{"compound": "CaPdAl2", "space_group": "Cmcm", "method": "DFT (r2SCAN)", "spectral position of the reflectivity minimum [nm]": 500, "dip reflectance [%]": 47}